Calculated properties

Q: What does r2SCAN on HSE06 geometries give for O_i–Y_Al in sapphire (Al2O3) (charge +1, spin 1/2, about C1 symmetry, nucleus: Y with 10 O at 2.02 to 3.05 Å, part of the defect, 2.45 Å from the atom with the most spin) (remark: the isotropic part lacks core polarization)?
A: The isotropic part of the ⁸⁹Y hyperfine tensor is 4.42 MHz and the axial component b of the ⁸⁹Y hyperfine tensor (where A∥ = a + 2b) is 0.29 MHz.

Task: estimate the PBEsol on HSE06 geometries result for Zr_Y–Al_Y in cubic Y2O3 (charge 0, spin 1/2, on the Y site with 6 O at a mean 2.28 Å and the Y site with 6 O at a mean 2.28 Å, about C1 symmetry, nucleus: Y with 6 O at 2.24 to 2.42 Å, with the most spin) (remark: hardly checked against measurements for such a metal; the orbital term is left out, and may be large; the isotropic part lacks core polarization).
Answer: isotropic part of the ⁸⁹Y hyperfine tensor -49.0 MHz and axial component b of the ⁸⁹Y hyperfine tensor (where A∥ = a + 2b) -3.79 MHz